Relaxed structures from a DFT study of Nb on W's site beside Cl on S's site in free-standing monolayer 2H-WS2

They can include metastable forms and reference structures, such as a clean host or a free molecule. Learned potentials proposed many of the starting structures, and made any amorphous part.

A slab (ClNbS71W35, charge +2), relaxed in r2SCAN+rVV10:
108
Lattice="19.0199 0 0 -9.5099 16.4717 0 0 0 19" pbc="T T F"
S 3.174 1.845 7.899
S 6.34 1.833 7.888
S 9.512 1.837 7.886
S 12.684 1.833 7.892
S 15.848 1.845 7.903
S 0 1.88 7.927
S -1.595 4.575 7.896
S 1.597 4.575 7.894
S 4.759 4.584 7.891
S 7.931 4.576 7.886
S 11.093 4.576 7.888
S 14.264 4.583 7.895
S -3.172 7.319 7.888
S 0.001 7.316 7.89
S 3.175 7.319 7.886
S 6.339 7.318 7.885
S 9.512 7.325 7.887
S 12.685 7.317 7.887
S -4.749 10.064 7.886
S -1.578 10.059 7.883
S 1.581 10.059 7.883
S 4.752 10.065 7.886
S 7.93 10.062 7.888
S 11.093 10.061 7.888
S -6.322 12.798 7.887
S -3.167 12.806 7.884
S 0.002 12.812 7.883
S 3.17 12.807 7.885
S 6.325 12.798 7.888
S 9.511 12.819 7.899
S -7.902 15.535 7.884
S 7.903 15.535 7.886
S -4.744 15.564 7.889
S -1.575 15.555 7.883
S 1.58 15.555 7.884
S 4.747 15.565 7.893
W 9.512 0.01 9.447
W 7.921 2.744 9.449
W 9.511 5.501 9.45
W -4.753 8.242 9.45
W 1.594 8.231 9.449
W 4.756 8.242 9.448
W 7.917 8.23 9.448
W 11.106 8.23 9.449
W -3.155 10.973 9.446
W 0.002 10.986 9.446
W 3.158 10.973 9.447
W 6.346 10.967 9.448
W 12.678 10.967 9.448
W -4.745 13.733 9.447
W -1.588 13.721 9.445
W 1.591 13.721 9.446
W 4.748 13.733 9.45
W -3.15 16.468 9.447
W 3.173 -0.001 9.454
W 15.85 -0.001 9.458
W 11.102 2.744 9.451
W 1.619 2.769 9.464
W 4.764 2.76 9.457
W 14.259 2.76 9.462
W 17.403 2.769 9.466
W -3.169 5.497 9.461
W 0.002 5.492 9.456
W 3.172 5.497 9.458
W 6.352 5.49 9.451
W 12.67 5.49 9.454
W -1.591 8.231 9.45
W 9.511 10.993 9.45
W -7.891 13.705 9.455
W 7.894 13.705 9.456
Nb -9.508 16.47 9.463
W 3.154 16.468 9.451
S 3.192 1.832 11.018
S 6.347 1.829 11.012
S 9.51 1.835 11.011
S 12.675 1.829 11.016
S 15.831 1.832 11.022
S -1.592 4.597 11.026
S 1.596 4.596 11.024
S 4.766 4.587 11.018
S 7.932 4.576 11.013
S 11.089 4.576 11.015
S 14.257 4.588 11.022
S -3.173 7.329 11.018
S 0.002 7.324 11.013
S 3.177 7.328 11.016
S 6.339 7.32 11.013
S 9.511 7.326 11.011
S 12.683 7.321 11.015
S -4.747 10.067 11.01
S -1.577 10.063 11.011
S 1.58 10.063 11.011
S 4.75 10.066 11.009
S 7.929 10.061 11.01
S 11.094 10.061 11.01
S -6.316 12.794 11.011
S -3.165 12.806 11.007
S 0.001 12.812 11.008
S 3.167 12.805 11.009
S 6.32 12.793 11.013
S 9.512 12.813 11.007
S -7.883 15.526 11.029
S 7.888 15.526 11.031
S -4.738 15.56 11.009
S -1.575 15.553 11.009
S 1.577 15.552 11.011
S 4.741 15.559 11.012
Cl 0.002 1.882 11.117

A slab (ClNbS71W35, charge +2, net moment 2 μB), relaxed in r2SCAN+rVV10:
108
Lattice="19.0199 0 0 -9.5099 16.4717 0 0 0 19" pbc="T T F"
S 3.165 1.846 7.902
S 6.342 1.837 7.892
S 9.51 1.83 7.888
S 12.677 1.837 7.893
S 15.854 1.846 7.903
S 0 1.871 7.938
S -1.6 4.579 7.899
S 1.599 4.58 7.899
S 4.757 4.577 7.897
S 7.923 4.579 7.89
S 11.096 4.58 7.89
S 14.262 4.577 7.897
S -3.169 7.322 7.891
S 0 7.312 7.894
S 3.169 7.321 7.891
S 6.342 7.322 7.89
S 9.51 7.318 7.889
S 12.677 7.322 7.89
S -4.751 10.059 7.887
S -1.586 10.062 7.888
S 1.585 10.063 7.888
S 4.75 10.059 7.887
S 7.921 10.065 7.891
S 11.098 10.065 7.891
S -6.335 12.803 7.894
S -3.164 12.81 7.887
S 0 12.806 7.885
S 3.164 12.809 7.887
S 6.335 12.803 7.894
S 9.51 12.807 7.9
S -7.897 15.54 7.884
S 7.896 15.54 7.884
S -4.747 15.556 7.894
S -1.585 15.558 7.887
S 1.584 15.558 7.887
S 4.747 15.556 7.894
W -0.001 10.976 9.449
W -1.579 13.725 9.449
W 1.579 13.726 9.449
W -0.001 16.469 9.45
W 3.184 0.004 9.459
W 6.345 0.004 9.452
W 12.675 0.003 9.452
W 15.836 0.005 9.459
W 4.758 2.746 9.462
W 7.93 2.749 9.452
W 14.26 2.746 9.462
W 1.611 2.779 9.469
W 11.089 2.75 9.452
W 17.408 2.778 9.469
W -0.001 5.484 9.462
W 3.18 5.501 9.463
W 6.341 5.496 9.456
W 9.509 5.489 9.453
W 12.679 5.495 9.456
W 15.84 5.502 9.463
W -4.755 8.233 9.453
W -1.583 8.236 9.454
W 1.583 8.236 9.454
W 4.754 8.233 9.453
W 7.929 8.236 9.453
W 11.091 8.237 9.453
W -6.33 10.973 9.452
W -3.17 10.98 9.45
W 3.17 10.979 9.45
W 6.33 10.974 9.452
W 9.509 10.974 9.454
W -7.917 13.718 9.46
W -4.748 13.719 9.452
W 4.747 13.719 9.452
W 7.918 13.717 9.46
Nb 9.509 16.44 9.47
S 3.183 1.834 11.025
S 6.351 1.833 11.017
S 9.51 1.828 11.014
S 12.668 1.832 11.017
S 15.836 1.834 11.025
S -1.599 4.601 11.03
S 1.598 4.601 11.03
S 4.765 4.58 11.023
S 7.926 4.578 11.017
S 11.093 4.579 11.017
S 14.255 4.58 11.023
S -3.171 7.332 11.021
S 0 7.321 11.019
S 3.17 7.332 11.021
S 6.344 7.325 11.017
S 9.51 7.318 11.016
S 12.676 7.325 11.017
S -4.749 10.061 11.016
S -1.585 10.066 11.014
S 1.585 10.067 11.014
S 4.749 10.061 11.016
S 7.92 10.064 11.015
S 11.099 10.064 11.015
S -6.329 12.799 11.014
S -3.161 12.809 11.013
S 0 12.806 11.012
S 3.161 12.809 11.013
S 6.329 12.799 11.014
S 9.51 12.801 11.016
S -7.878 15.53 11.041
S 7.877 15.53 11.041
S -4.74 15.552 11.014
S -1.583 15.555 11.013
S 1.582 15.556 11.013
S 4.74 15.552 11.014
Cl 0 1.874 11.116

A slab (ClNbS71W35, charge +1, net moment 1 μB), relaxed in r2SCAN+rVV10:
108
Lattice="19.0199 0 0 -9.5099 16.4717 0 0 0 19" pbc="T T F"
S 3.171 1.844 7.899
S 6.34 1.833 7.888
S 9.512 1.835 7.887
S 12.682 1.833 7.893
S 15.849 1.843 7.904
S -0.001 1.876 7.925
S -1.597 4.574 7.898
S 1.596 4.575 7.895
S 4.758 4.581 7.891
S 7.929 4.577 7.886
S 11.094 4.577 7.889
S 14.263 4.58 7.897
S -3.173 7.319 7.89
S 0 7.315 7.892
S 3.173 7.32 7.887
S 6.34 7.32 7.885
S 9.511 7.324 7.888
S 12.682 7.319 7.889
S -4.751 10.063 7.887
S -1.581 10.06 7.884
S 1.582 10.061 7.884
S 4.752 10.065 7.886
S 7.928 10.063 7.888
S 11.093 10.063 7.888
S -6.327 12.799 7.887
S -3.167 12.808 7.885
S 0.001 12.811 7.884
S 3.169 12.809 7.887
S 6.327 12.8 7.889
S 9.51 12.817 7.899
S -7.902 15.535 7.882
S 7.901 15.536 7.885
S -4.747 15.562 7.889
S -1.578 15.556 7.884
S 1.582 15.556 7.886
S 4.748 15.562 7.894
W 9.511 0.005 9.449
W 7.924 2.746 9.45
W 4.756 8.239 9.449
W 7.92 8.233 9.45
W -3.161 10.976 9.448
W 0.001 10.982 9.448
W 3.162 10.976 9.448
W 12.681 10.971 9.45
W -4.748 13.729 9.449
W -1.585 13.723 9.447
W 1.587 13.723 9.448
W -3.156 16.47 9.449
W 3.176 0.002 9.456
W 15.845 0.002 9.46
W 11.097 2.746 9.453
W 1.615 2.769 9.464
W 4.763 2.755 9.457
W 14.258 2.755 9.464
W 17.406 2.769 9.467
W -3.173 5.498 9.463
W 0 5.488 9.458
W 3.174 5.498 9.458
W 6.348 5.492 9.451
W 9.511 5.496 9.451
W 12.674 5.492 9.456
W -4.755 8.239 9.452
W -1.588 8.234 9.452
W 1.589 8.234 9.451
W 11.101 8.233 9.451
W 6.341 10.971 9.45
W 9.511 10.987 9.452
W -7.898 13.707 9.457
W 4.749 13.729 9.452
W 7.899 13.707 9.459
W 3.158 16.47 9.453
Nb 9.511 16.463 9.466
S 3.19 1.832 11.02
S 6.348 1.829 11.014
S 9.509 1.833 11.013
S 12.672 1.829 11.019
S 15.832 1.832 11.026
S -1.593 4.596 11.028
S 1.596 4.596 11.025
S 4.765 4.585 11.019
S 7.93 4.576 11.014
S 11.09 4.576 11.017
S 14.256 4.585 11.025
S -3.173 7.33 11.02
S 0.001 7.323 11.015
S 3.175 7.329 11.017
S 6.34 7.322 11.014
S 9.51 7.324 11.013
S 12.681 7.323 11.017
S -4.749 10.066 11.013
S -1.58 10.065 11.013
S 1.581 10.064 11.013
S 4.75 10.065 11.012
S 7.926 10.062 11.013
S 11.095 10.063 11.013
S -6.32 12.796 11.015
S -3.165 12.808 11.01
S 0 12.811 11.01
S 3.166 12.807 11.012
S 6.322 12.794 11.018
S 9.511 12.811 11.012
S -7.882 15.527 11.035
S 7.885 15.526 11.037
S -4.74 15.558 11.012
S -1.578 15.553 11.012
S 1.578 15.553 11.014
S 4.742 15.557 11.016
Cl 0.001 1.878 11.118

A slab (ClNbS71W35), relaxed in r2SCAN+rVV10:
108
Lattice="19.0199 0 0 -9.5099 16.4717 0 0 0 19" pbc="T T F"
S 3.168 1.842 7.904
S 6.341 1.834 7.894
S 9.511 1.832 7.891
S 12.68 1.833 7.896
S 15.851 1.842 7.906
S -0.001 1.868 7.928
S -1.598 4.574 7.901
S 1.597 4.574 7.9
S 4.757 4.578 7.898
S 7.926 4.578 7.892
S 11.095 4.578 7.893
S 14.263 4.578 7.9
S -3.172 7.32 7.894
S 0 7.313 7.896
S 3.172 7.321 7.893
S 6.341 7.321 7.891
S 9.51 7.322 7.891
S 12.679 7.321 7.893
S -4.752 10.063 7.89
S -1.584 10.062 7.889
S 1.584 10.062 7.889
S 4.753 10.063 7.889
S 7.925 10.066 7.892
S 11.095 10.066 7.892
S -6.334 12.804 7.892
S -3.168 12.809 7.889
S 0 12.809 7.888
S 3.169 12.81 7.889
S 6.335 12.804 7.893
S 9.51 12.812 7.9
S -7.9 15.537 7.882
S 7.899 15.537 7.883
S -4.75 15.558 7.895
S -1.583 15.556 7.889
S 1.584 15.556 7.89
S 4.75 15.558 7.897
W 3.179 0.003 9.461
W 6.347 0 9.454
W 9.51 -0.001 9.453
W 12.673 0 9.456
W 15.841 0.003 9.463
W 4.761 2.749 9.463
W 7.927 2.748 9.455
W 11.093 2.748 9.456
W 14.259 2.749 9.466
W 1.61 2.769 9.468
W 17.41 2.769 9.469
W -3.176 5.499 9.465
W 0 5.484 9.463
W 3.176 5.499 9.464
W 6.343 5.494 9.457
W 9.51 5.492 9.455
W 12.677 5.494 9.459
W -4.755 8.237 9.455
W -1.586 8.235 9.456
W 1.586 8.235 9.455
W 4.756 8.237 9.454
W 7.925 8.236 9.454
W 11.095 8.237 9.455
W -6.335 10.975 9.454
W -3.167 10.979 9.452
W 0 10.979 9.451
W 3.168 10.979 9.452
W 6.335 10.975 9.454
W 9.51 10.979 9.456
W -7.913 13.715 9.461
W -4.75 13.722 9.454
W -1.583 13.724 9.451
W 1.583 13.724 9.452
W 4.75 13.722 9.455
W 7.914 13.715 9.462
Nb 9.51 16.446 9.471
S 3.186 1.831 11.026
S 6.349 1.829 11.019
S 9.51 1.829 11.017
S 12.671 1.829 11.021
S 15.834 1.83 11.028
S -1.595 4.595 11.031
S 1.596 4.595 11.03
S 4.764 4.582 11.024
S 7.928 4.577 11.018
S 11.092 4.577 11.02
S 14.256 4.582 11.026
S -3.172 7.331 11.022
S 0 7.321 11.019
S 3.173 7.33 11.021
S 6.342 7.324 11.018
S 9.51 7.322 11.018
S 12.678 7.324 11.019
S -4.751 10.065 11.017
S -1.583 10.066 11.016
S 1.583 10.066 11.016
S 4.751 10.064 11.017
S 7.924 10.065 11.017
S 11.096 10.065 11.018
S -6.328 12.799 11.019
S -3.165 12.809 11.015
S 0 12.809 11.014
S 3.165 12.808 11.016
S 6.329 12.799 11.02
S 9.51 12.806 11.019
S -7.881 15.527 11.045
S 7.882 15.527 11.046
S -4.743 15.554 11.018
S -1.581 15.553 11.016
S 1.581 15.553 11.017
S 4.743 15.554 11.019
Cl 0 1.872 11.118

A slab (ClNbS71W35), relaxed in HSE06:
108
Lattice="18.9535 0 0 -9.4768 16.4142 0 0 0 19" pbc="T T F"
S 3.157 1.835 7.91
S 6.32 1.827 7.901
S 9.479 1.826 7.902
S 12.636 1.827 7.909
S 15.795 1.835 7.918
S -0.002 1.858 7.935
S -1.593 4.556 7.912
S 1.59 4.557 7.907
S 4.741 4.562 7.904
S 7.899 4.562 7.901
S 11.057 4.562 7.905
S 14.213 4.562 7.912
S -3.161 7.294 7.905
S -0.001 7.288 7.905
S 3.16 7.296 7.901
S 6.32 7.297 7.901
S 9.478 7.297 7.902
S 12.635 7.295 7.905
S -4.736 10.028 7.9
S -1.579 10.027 7.899
S 1.579 10.028 7.899
S 4.737 10.03 7.899
S 7.897 10.031 7.903
S 11.056 10.031 7.903
S -6.313 12.759 7.901
S -3.157 12.764 7.898
S 0.001 12.765 7.898
S 3.158 12.766 7.901
S 6.313 12.761 7.904
S 9.475 12.768 7.91
S -7.876 15.484 7.891
S -4.734 15.504 7.902
S -1.576 15.502 7.898
S 1.579 15.502 7.901
S 4.733 15.505 7.909
S 7.873 15.485 7.895
W 3.168 0.004 9.463
W 6.325 0 9.457
W 9.477 0 9.458
W 12.629 0 9.464
W 15.786 0.004 9.47
W 4.745 2.739 9.464
W 7.899 2.738 9.459
W 11.054 2.738 9.463
W 14.209 2.74 9.473
W 1.604 2.757 9.47
W 17.35 2.757 9.476
W -3.164 5.48 9.471
W 0 5.465 9.466
W 3.164 5.479 9.465
W 6.321 5.474 9.46
W 9.477 5.474 9.461
W 12.632 5.474 9.466
W -4.739 8.208 9.462
W -1.58 8.206 9.461
W 1.58 8.206 9.459
W 4.739 8.208 9.458
W 7.898 8.208 9.46
W 11.056 8.208 9.462
W -6.313 10.938 9.46
W -3.157 10.941 9.457
W 0 10.941 9.457
W 3.157 10.941 9.458
W 6.313 10.938 9.46
W 9.477 10.942 9.462
W -7.887 13.667 9.465
W -4.734 13.675 9.457
W -1.578 13.677 9.456
W 1.578 13.677 9.458
W 4.734 13.675 9.462
W 7.887 13.668 9.468
Nb 9.477 16.389 9.474
S 3.176 1.823 11.022
S 6.326 1.823 11.017
S 9.475 1.823 11.018
S 12.626 1.823 11.024
S 15.778 1.823 11.03
S -1.589 4.579 11.031
S 1.591 4.579 11.027
S 4.746 4.565 11.021
S 7.898 4.561 11.018
S 11.052 4.562 11.022
S 14.207 4.566 11.029
S -3.161 7.305 11.023
S 0.001 7.296 11.018
S 3.162 7.303 11.019
S 6.319 7.297 11.017
S 9.476 7.297 11.019
S 12.634 7.3 11.021
S -4.735 10.031 11.018
S -1.578 10.031 11.016
S 1.578 10.03 11.016
S 4.735 10.029 11.018
S 7.896 10.03 11.018
S 11.057 10.031 11.019
S -6.307 12.756 11.018
S -3.155 12.765 11.015
S -0.001 12.764 11.015
S 3.154 12.763 11.017
S 6.308 12.755 11.022
S 9.477 12.762 11.019
S -7.855 15.474 11.042
S -4.727 15.5 11.016
S -1.577 15.5 11.015
S 1.574 15.499 11.019
S 4.727 15.5 11.022
S 7.858 15.474 11.046
Cl 0.002 1.863 11.109

A slab (ClNbS71W35, charge -1, net moment 1 μB), relaxed in r2SCAN+rVV10:
108
Lattice="19.0199 0 0 -9.5099 16.4717 0 0 0 19" pbc="T T F"
S 3.186 1.833 7.872
S 6.342 1.831 7.88
S 9.508 1.829 7.876
S 12.674 1.831 7.88
S 15.83 1.833 7.872
S -0.002 1.885 7.928
S -1.6 4.584 7.877
S 1.598 4.584 7.877
S 4.76 4.575 7.881
S 7.926 4.576 7.877
S 11.091 4.576 7.877
S 14.257 4.575 7.881
S -3.175 7.321 7.877
S -0.002 7.309 7.882
S 3.172 7.321 7.877
S 6.341 7.321 7.876
S 9.509 7.323 7.876
S 12.676 7.321 7.876
S -4.755 10.065 7.874
S -1.585 10.063 7.874
S 1.582 10.063 7.873
S 4.752 10.065 7.874
S 7.924 10.069 7.877
S 11.093 10.069 7.877
S -6.336 12.807 7.88
S -3.169 12.808 7.874
S -0.002 12.808 7.873
S 3.166 12.808 7.873
S 6.333 12.808 7.88
S 9.508 12.817 7.889
S -7.904 15.543 7.871
S 7.901 15.543 7.871
S -4.75 15.557 7.881
S -1.583 15.554 7.874
S 1.58 15.554 7.874
S 4.746 15.557 7.882
W 3.18 0.006 9.448
W 15.836 0.006 9.448
W 4.758 2.741 9.447
W 7.929 2.745 9.439
W 11.087 2.745 9.439
W 14.259 2.74 9.447
W 1.658 2.767 9.437
W 17.358 2.766 9.436
W -0.001 5.476 9.441
W 3.177 5.496 9.442
W 6.344 5.491 9.439
W 9.509 5.492 9.438
W 12.673 5.491 9.44
W 15.841 5.495 9.443
W -1.585 8.236 9.437
W 1.581 8.236 9.437
W 4.758 8.238 9.437
W 7.923 8.239 9.438
W 11.094 8.239 9.438
W 14.259 8.238 9.437
W -6.337 10.976 9.439
W -3.169 10.979 9.436
W -0.002 10.978 9.435
W 3.166 10.979 9.436
W 6.334 10.976 9.438
W 9.508 10.981 9.441
W -7.915 13.72 9.449
W -4.747 13.723 9.439
W -1.586 13.723 9.436
W 1.583 13.723 9.435
W 4.743 13.723 9.439
W 7.912 13.72 9.449
W -3.162 16.468 9.439
W -0.002 16.468 9.437
W 3.158 16.468 9.439
Nb 9.508 16.45 9.463
S 3.194 1.823 11.022
S 6.348 1.828 11.002
S 9.508 1.826 11.001
S 12.668 1.828 11.003
S 15.823 1.822 11.023
S -1.606 4.59 11.005
S 1.604 4.591 11.005
S 4.764 4.579 11.003
S 7.927 4.576 11.001
S 11.09 4.576 11.001
S 14.253 4.579 11.004
S -3.175 7.328 11
S -0.001 7.314 10.995
S 3.173 7.328 11
S 6.341 7.322 11
S 9.508 7.323 10.999
S 12.676 7.322 11
S -4.753 10.065 11
S -1.584 10.065 10.999
S 1.581 10.065 10.999
S 4.75 10.065 11
S 7.922 10.066 11.001
S 11.095 10.066 11.001
S -6.328 12.801 11.003
S -3.166 12.807 11
S -0.002 12.807 10.997
S 3.162 12.806 11
S 6.325 12.801 11.003
S 9.508 12.809 11.003
S -7.882 15.53 11.034
S 7.879 15.53 11.034
S -4.742 15.553 11.002
S -1.581 15.551 11
S 1.578 15.551 11
S 4.739 15.553 11.002
Cl 0 1.871 11.129

A slab (ClNbS71W35, charge -1, net moment 1 μB), relaxed in HSE06:
108
Lattice="18.9535 0 0 -9.4768 16.4142 0 0 0 19" pbc="T T F"
S 3.188 1.824 7.868
S 6.326 1.822 7.883
S 9.477 1.821 7.879
S 12.628 1.822 7.883
S 15.765 1.824 7.866
S 0 1.887 7.936
S -1.59 4.572 7.882
S 1.591 4.571 7.883
S 4.746 4.558 7.883
S 7.9 4.559 7.879
S 11.053 4.559 7.879
S 14.207 4.558 7.882
S -3.163 7.298 7.877
S 0 7.285 7.883
S 3.163 7.297 7.877
S 6.32 7.296 7.879
S 9.477 7.298 7.879
S 12.633 7.296 7.878
S -4.738 10.032 7.877
S -1.578 10.028 7.876
S 1.579 10.028 7.876
S 4.738 10.032 7.877
S 7.898 10.035 7.88
S 11.055 10.035 7.88
S -6.314 12.766 7.882
S -3.156 12.764 7.877
S 0 12.763 7.876
S 3.156 12.764 7.877
S 6.314 12.765 7.882
S 9.477 12.776 7.892
S -7.879 15.496 7.879
S -4.731 15.502 7.886
S -1.576 15.498 7.877
S 1.576 15.498 7.877
S 4.731 15.502 7.885
S 7.879 15.495 7.879
W 3.174 0.008 9.449
W 15.779 0.008 9.448
W 1.677 2.746 9.435
W 4.748 2.728 9.447
W 7.903 2.736 9.438
W 11.05 2.736 9.438
W 14.205 2.728 9.445
W 17.276 2.746 9.431
W 0 5.465 9.44
W 3.17 5.479 9.439
W 6.324 5.472 9.438
W 9.477 5.473 9.436
W 12.629 5.472 9.437
W 15.784 5.48 9.437
W -4.741 8.21 9.434
W -1.579 8.207 9.435
W 1.579 8.207 9.436
W 4.741 8.21 9.435
W 7.898 8.21 9.436
W 11.056 8.21 9.436
W -6.314 10.941 9.437
W -3.156 10.941 9.435
W 0 10.94 9.434
W 3.156 10.941 9.435
W 6.314 10.941 9.437
W 9.477 10.945 9.44
W -7.885 13.675 9.448
W -4.73 13.674 9.439
W -1.577 13.675 9.435
W 1.577 13.675 9.435
W 4.73 13.675 9.438
W 7.885 13.675 9.448
W -3.147 16.41 9.439
W 0 16.41 9.436
W 3.147 16.411 9.439
Nb 9.477 16.403 9.467
S 3.196 1.812 11.028
S 6.332 1.82 10.999
S 9.477 1.82 10.996
S 12.622 1.82 10.998
S 15.758 1.813 11.026
S -1.603 4.574 10.994
S 1.603 4.575 10.996
S 4.75 4.564 10.997
S 7.901 4.561 10.996
S 11.052 4.561 10.995
S 14.204 4.564 10.996
S -3.164 7.302 10.993
S 0 7.292 10.991
S 3.164 7.302 10.994
S 6.32 7.298 10.993
S 9.477 7.298 10.993
S 12.634 7.298 10.993
S -4.735 10.03 10.994
S -1.578 10.029 10.993
S 1.578 10.029 10.993
S 4.735 10.03 10.994
S 7.896 10.032 10.995
S 11.058 10.032 10.995
S -6.306 12.758 10.999
S -3.153 12.762 10.995
S 0 12.762 10.993
S 3.153 12.762 10.995
S 6.306 12.758 10.999
S 9.477 12.767 10.998
S -7.854 15.48 11.028
S -4.723 15.498 10.998
S -1.574 15.496 10.996
S 1.574 15.496 10.996
S 4.723 15.498 10.997
S 7.854 15.48 11.028
Cl 0.003 1.871 11.134

A slab (ClNbS71W35, charge -2, net moment 2 μB), relaxed in r2SCAN+rVV10:
108
Lattice="19.0199 0 0 -9.5099 16.4717 0 0 0 19" pbc="T T F"
S 3.195 1.818 7.649
S -1.602 4.596 7.628
S 1.601 4.596 7.627
S -0.001 1.848 7.703
S 6.352 1.824 7.666
S 9.511 1.826 7.672
S 12.669 1.824 7.668
S 15.825 1.817 7.651
S 4.762 4.578 7.662
S 7.929 4.576 7.669
S 11.092 4.576 7.67
S 14.259 4.577 7.665
S -3.174 7.331 7.661
S 0 7.319 7.663
S 3.174 7.331 7.659
S 6.343 7.327 7.671
S 9.51 7.326 7.677
S 12.677 7.326 7.672
S -4.755 10.071 7.677
S -1.585 10.07 7.669
S 1.585 10.071 7.669
S 4.755 10.071 7.677
S 7.927 10.076 7.686
S 11.093 10.075 7.686
S -6.34 12.816 7.693
S -3.169 12.811 7.679
S 0 12.81 7.675
S 3.17 12.812 7.679
S 6.34 12.817 7.694
S 9.51 12.827 7.708
S -7.933 15.562 7.722
S -4.756 15.554 7.686
S -1.582 15.551 7.673
S 1.584 15.551 7.674
S 4.756 15.554 7.688
S 7.933 15.562 7.723
W 4.766 2.741 9.22
W 7.927 2.744 9.232
W 11.093 2.744 9.233
W 14.254 2.74 9.223
W 1.628 2.77 9.166
W 17.392 2.771 9.167
W -3.169 5.5 9.217
W 0 5.469 9.206
W 3.17 5.5 9.215
W 6.343 5.492 9.227
W 9.51 5.491 9.234
W 12.678 5.492 9.229
W -4.752 8.237 9.233
W -1.585 8.238 9.225
W 1.585 8.238 9.225
W 4.752 8.236 9.232
W 7.924 8.239 9.239
W 11.096 8.239 9.24
W -6.333 10.979 9.247
W -3.165 10.98 9.239
W 0 10.979 9.235
W 3.165 10.98 9.239
W 6.333 10.979 9.247
W -4.744 13.725 9.249
W -1.582 13.724 9.239
W 1.582 13.724 9.239
W -3.161 16.469 9.237
W 0 16.467 9.236
W 3.161 16.469 9.239
W 3.181 0.008 9.257
W 15.839 0.007 9.26
W 9.51 10.985 9.254
W -7.914 13.721 9.272
W 4.745 13.725 9.25
W 7.914 13.721 9.273
Nb 0 0.039 9.364
S 6.341 1.832 10.795
S 9.51 1.829 10.796
S 12.678 1.832 10.797
S 3.16 1.851 10.786
S 15.861 1.851 10.788
S -1.581 4.559 10.774
S 1.582 4.558 10.772
S 4.751 4.576 10.779
S 7.924 4.576 10.793
S 11.096 4.576 10.794
S 14.268 4.576 10.781
S -3.163 7.317 10.791
S 0 7.299 10.773
S 3.164 7.316 10.789
S 6.337 7.317 10.795
S 9.51 7.319 10.798
S 12.683 7.318 10.796
S -4.746 10.06 10.802
S -1.58 10.059 10.797
S 1.58 10.058 10.797
S 4.746 10.059 10.802
S 7.921 10.063 10.808
S 11.099 10.063 10.808
S -6.32 12.799 10.817
S -3.16 12.807 10.806
S 0 12.806 10.801
S 3.16 12.806 10.807
S 6.32 12.798 10.818
S 9.51 12.808 10.826
S -4.737 15.561 10.808
S -1.581 15.555 10.8
S 1.58 15.554 10.801
S 4.738 15.56 10.81
S -7.858 15.521 10.866
S 7.859 15.52 10.868
Cl 0 1.66 11.373

A slab (ClNbS71W35, charge -2), relaxed in r2SCAN+rVV10:
108
Lattice="19.0199 0 0 -9.5099 16.4717 0 0 0 19" pbc="T T F"
S -0.02 1.827 7.635
S 3.184 1.818 7.615
S 1.599 4.626 7.583
S 4.768 4.578 7.642
S 3.177 7.339 7.643
S 6.352 1.823 7.653
S 9.518 1.827 7.677
S 12.69 1.825 7.692
S -1.593 4.51 7.726
S 7.938 4.573 7.667
S 11.107 4.571 7.691
S 14.275 4.569 7.708
S -3.164 7.295 7.698
S -0.009 7.325 7.658
S 6.35 7.327 7.662
S 9.52 7.321 7.682
S 12.688 7.315 7.696
S -4.751 10.057 7.69
S -1.589 10.065 7.677
S 1.584 10.074 7.663
S 4.758 10.073 7.669
S 7.933 10.072 7.685
S 11.099 10.067 7.694
S -6.344 12.811 7.7
S -3.172 12.807 7.681
S 0 12.812 7.674
S 3.174 12.819 7.679
S 6.34 12.816 7.693
S 9.513 12.819 7.708
S -4.759 15.55 7.675
S -7.942 15.555 7.713
S -1.581 15.551 7.671
S 1.591 15.557 7.683
S 4.768 15.569 7.706
S 7.927 15.566 7.743
S 15.917 1.858 7.782
W 1.566 2.8 9.077
W 3.17 0.01 9.232
W 6.343 0 9.226
W 4.754 2.741 9.193
W 7.922 2.741 9.228
W 11.096 2.736 9.25
W 0.032 5.485 9.205
W 3.171 5.5 9.189
W 6.343 5.49 9.215
W 9.512 5.487 9.241
W -1.578 8.234 9.24
W 1.587 8.237 9.214
W 4.754 8.236 9.221
W 7.927 8.234 9.237
W -3.165 10.98 9.246
W 0.002 10.981 9.233
W 3.168 10.98 9.232
W 6.334 10.975 9.243
W -4.748 13.728 9.248
W -1.583 13.724 9.238
W 1.582 13.724 9.24
W -0.002 16.468 9.238
W -1.448 2.706 9.346
W 14.243 2.751 9.272
W 12.687 5.486 9.26
W 15.849 5.478 9.276
W -4.743 8.229 9.255
W 11.099 8.234 9.252
W -6.331 10.976 9.255
W 9.513 10.981 9.257
W -7.922 13.719 9.276
W 4.749 13.725 9.255
W 7.917 13.707 9.273
W 3.166 16.468 9.258
W 6.33 16.466 9.3
Nb 0.004 0.068 9.356
S 3.089 1.875 10.724
S 1.585 4.534 10.747
S 6.319 1.835 10.782
S 9.497 1.827 10.801
S 12.663 1.821 10.829
S 15.841 1.846 10.834
S -1.535 4.595 10.835
S 4.745 4.57 10.756
S 7.915 4.572 10.789
S 11.088 4.571 10.81
S 14.263 4.574 10.834
S -3.151 7.321 10.817
S 0.019 7.307 10.779
S 3.166 7.309 10.774
S 6.334 7.312 10.786
S 9.506 7.316 10.804
S 12.684 7.32 10.817
S -4.743 10.061 10.814
S -1.574 10.064 10.802
S 1.586 10.056 10.788
S 4.746 10.054 10.795
S 7.92 10.057 10.806
S 11.099 10.062 10.816
S -6.322 12.804 10.819
S -3.162 12.813 10.807
S -0.001 12.806 10.8
S 3.16 12.801 10.804
S 6.322 12.788 10.82
S 9.511 12.801 10.831
S 1.573 15.55 10.807
S 4.731 15.545 10.835
S -4.75 15.574 10.795
S -1.59 15.558 10.796
S -7.86 15.54 10.86
S 7.869 15.5 10.87
Cl -0.284 1.65 11.417
